Calculated properties

isolated neutral He–Mg atom pair, sign convention: + for a positive Mg end, state: lowest found
functional: scalar-relativistic r2SCAN
dipole moment (0.6 Å apart): -2.92 D
dipole moment (0.7 Å apart): -3.03 D
dipole moment (0.8 Å apart): -3.19 D
dipole moment (0.9 Å apart): -3.39 D
dipole moment (1 Å apart): -3.58 D
dipole moment (1.1 Å apart): -3.72 D

bond scission of adsorbed CH2NC(CH3)NC that gives CHNC(CH3)NC* and H* on cobalt (0001)
functional: harmonic transition-state theory on optB88-vdW//rev-vdW-DF2
remark: the same calculation in rev-vdW-DF2 missed its lab check on barriers
log10 of the forward rate constant in s⁻¹ (200 °C): 9.7
log10 of the forward rate constant in s⁻¹ (300 °C): 10.3
log10 of the forward rate constant in s⁻¹ (400 °C): 10.8
log10 of the backward rate constant in s⁻¹ (300 °C, per site at unit coverages): 7.7

α-cristobalite SiO2(101) slab terminated by 4.9 single Si–OH groups per nm² of surface, etch step (*O)3Si(CF3) + HF(g) + H2O(g) → (*O)2SiF(CF3) + *OH + H2O(g) (HF breaking the Si-O back bond, with H2O as the proton's relay), lateral cell size: 1.63 nm²
functional: r2SCAN+rVV10
remark: the saddle may be that of another motion; charges from the smooth valence density
Bader charge of the reacting Si atom at the transition state: 3.14 e
Bader charge of the reacting F atom at the transition state: -0.83 e

Be/Ge co-substituted wurtzite AlN with cation-site fractions of 25% Be and 25% Ge, zero stress, one Al24Be12Ge12N48 special quasirandom structure (SQS)
functional: LDA
remark: the same calculation in r2SCAN+rVV10 missed its lab check
optical permittivity perpendicular to c: 4.94
optical permittivity along c: 5.14

O_i defect in amorphous In-Zn oxide, cation ratio In:Zn = 5:1, at a site where it rests at charge 0 as a peroxide ion, with O bonded to In at 2.26 Å, In at 2.33 Å, and O bonded to Zn at 2.06 Å, In at 2.29 Å, In at 2.36 Å, Fermi level at the conduction band minimum, against ½O2
functional: HSE06
remark: a learned potential made the glass; not checked against measurements, and a related check on crystals missed; one site in one model
formation energy (charge 0): 0.37 eV
formation energy (charge -2): -0.42 eV

CH3CCCCH3 on the mixed aluminum/nickel-terminated NiAl (110) surface
functional: optB88-vdW//rev-vdW-DF2
remark: the same calculation in rev-vdW-DF2 missed its lab check
formation energy (against CH4(g) and H2(g)): 5.31 eV

AlPt (#198), unsupported Ø 0.8 nm nanowire with [110] axial orientation, made, 24-atom Al12Pt12 repeat unit, axial transport at 300 K
functional: PBEsol + non-self-consistent spin-orbit coupling on rescaled r2SCAN geometries
remark: not checked against measurements
ballistic conductance (Fermi level shifted by -0.2 eV): 2.89 G₀
ballistic conductance (Fermi level shifted by -0.1 eV): 2.32 G₀
ballistic conductance (Fermi level shifted by +0.1 eV): 2.41 G₀
ballistic conductance (Fermi level shifted by +0.2 eV): 1.95 G₀

low-density amorphous structure of InGaZnO4 at 5.53 grams per cubic centimetre, Ga atom (bonded to 4 O; to 5 O without the defect; 2.31 Å from the defect) at an O vacancy (charge 0; the missing O was bonded to 2 Ga and 3 Zn; nearest metals Zn at 1.7 Å, Ga at 1.7 Å, Ga at 2.3 Å, Zn at 2.4 Å and Zn at 2.5 Å)
functional: LAK on r2SCAN geometries
remark: such values missed their lab check; a learned potential made the glass
quadrupole coupling C_Q of ⁷¹Ga: -19.5 MHz

dissociation of adsorbed Ti(NH3) into adsorbed Ti(NH2) and H on the N/Ti-terminated TiN(100) surface
functional: harmonic transition-state theory on optB88-vdW//rev-vdW-DF2
remark: the same calculation in rev-vdW-DF2 missed its lab check on barriers; the barrier may be too low, as DFT didn't follow the whole path
log10 of the forward rate constant in s⁻¹ (200 °C): 9.4
log10 of the forward rate constant in s⁻¹ (300 °C): 10.0
log10 of the forward rate constant in s⁻¹ (400 °C): 10.5
log10 of the backward rate constant in s⁻¹ (300 °C, per site at unit coverages): 5.2

hydroxylated α-Al2O3(0001), with 15.3 bridging OH per nm², surface O atom (bonded to H and 2 Al, and to In of the adsorbate; donating 2 H bonds to O; 0.1 Å above the adsorbate-free surface's top heavy atom) beside intact adsorbed InMe3, coverage 0.73 per nm²
functional: PBEsol ΔSCF on r2SCAN+rVV10 geometries
remark: its lab check passed, but had no case like this
core-level O 1s binding energy (from the vacuum level of the adsorbate-free surface, calibrated to one measured line): 535.86 eV
core-level O 1s binding-energy shift (relative to the substrate's own line): 1.52 eV

S vacancy near the interface of amorphous Al2O3 on monolayer MoS2, 1.5 Å into the monolayer MoS2 from interface 1, total charge 0, reaction: the S vacancy + H2 → 2 H on its cations
functional: HSE06+D3(BJ)
remark: one path at one site in one model; a lower spin state wasn't relaxed; not checked against measurements
forward barrier: 0.53 eV
reverse barrier: 1.05 eV

silicon (Si), Pt(Si), charge +1, spin 1/2, about C3v symmetry, nucleus: Si with 4 Si at 2.35 to 2.37 Å, 7.79 Å from the atom with the most spin, mean of 3 alike
functional: HSE06
remark: the isotropic part lacks core polarization
principal ²⁹Si hyperfine value (smallest in size): -7.04 MHz
principal ²⁹Si hyperfine value (middle in size): -7.37 MHz
principal ²⁹Si hyperfine value (largest in size): -13.4 MHz

reaction MoH2(cyclo[C(CHCH3)CHCHCHCH])(EtCp)* → MoH2(EtCp)* + cyclo[C(CHCH3)CHCHCHCH]* on Mo(110)
functional: optB88-vdW//rev-vdW-DF2
remark: this method puts whole depositions too far uphill
reaction energy (each species adsorbed separately): -0.36 eV

amorphous In-Zn oxide (In:Zn = 1:2), O atom (bonded to 1 In and 3 Zn; 3.45 Å from the defect) at an O vacancy (charge +2; the missing O was bonded to 1 In and 3 Zn; nearest metals In at 2.3 Å, Zn at 2.4 Å, Zn at 2.5 Å, Zn at 2.7 Å and Zn at 3.3 Å)
functional: LAK on r2SCAN geometries
remark: such values missed their lab check; a learned potential made the glass
quadrupole coupling C_Q of ¹⁷O: -1.29 MHz

antipolar orthorhombic (Pbca) ZrO2 with Ge on 12.5% of the cation sites, with the dopants filling adjacent cation planes in turn, normal to the polar phase's b axis, stress-free, Zr28Ge4O64 cell
functional: PBEsol
remark: not checked against measurements; the monoclinic phase is strongly distorted
energy relative to the monoclinic phase: 86.0 meV per formula unit

amorphous Ta2O5 with 4.7 OH/nm², reaction Hf(OtBu)4 → Hf(OtBu)3* + OtBu* (Hf(OtBu)4 = tetrakis(tert-butoxo)hafnium), 1.27 nm² periodic slab model
functional: r2SCAN+rVV10
remark: not checked against measurements; one patch of a glass that a learned potential made; the slab has a lower form
reaction energy (from the separated reactants to the adsorbed products): -2.15 eV